Simulation summary

With RPBE, we obtain for IrAl2 (P4/mmm, No. 123) (under uniaxial strain of +0.5% in the [110] direction) (remark: without LO-TO splitting) a top optical phonon of 360 cm-1.

Calculations on NaLiTe2 (P63/mmc) with MACE-MPA-0 (machine-learned potential) yield a volume of 30.4 Å³/atom.

Calculations on CrVO4-III (under uniaxial strain of -1.5% in the [001] direction) with PW91 yield a largest spin moment on one atom of 2.902 μB. Experiment gives unstrained CrVO4 (Cmcm) an ordered moment of 2.1 μB (for Cr, 4.2 K).

Calculations on Fe6PtCo (P4/mmm, No. 123) (-1.5% isotropic strain within the (110) plane) with DFT-PBEsol (remark: doubtful) yield an energy relative to the unstrained cell of 4.223 meV/atom.

Calculations on a two-dimensional crystal of MoSeTe with DFT-PBEsol (remark: doubtful) yield an ionization energy of 4.85 eV.

With DFT-PBE, we obtain for YScAl2N4 (Cmmm) (at 8 GPa) a lattice constant a of 6.249 Å, a lattice constant b of 8.823 Å, a lattice constant c of 3.121 Å, a density of 4.705 g/cm³, a mean distance to the nearest neighbour of 2.181 Å and a shortest distance from Al to its first shell of neighbours of 2.207 Å.

Calculations on a sheet of Cu2WS4 (+4% uniaxial strain in its plane, at right angles to a shortest lattice vector) with DFT-r2SCAN yield an electron affinity of 4.22 eV.

Calculations on GeC5Si2 (Cm) (-2% uniaxial strain along [100]) with DFT-r2SCAN yield a longest distance from C to its first shell of neighbours of 2.011 Å and a mean transverse strain of 0.225 %.

Calculations on SbAs (R3m, No. 160) with DFT (LDA) yield a lowest optical phonon at the zone centre (negative if imaginary) of 123.0 cm⁻¹.

With PBE0, we obtain for InScN2 (P3m1) (-1% uniaxial strain along [1-100]) a calculated band gap of 3.17 eV.

Calculations on Zr4CN3 (Pm-3m, No. 221) with DFT-PBEsol yield a volume of 12.0 Å³/atom.

Calculations on NiZnSn8 (C222, No. 21) (+0.75% isotropic strain within the (100) plane) with DFT-r2SCAN yield a density of states within about 0.2 eV of the Fermi level of 0.456 states/eV per atom.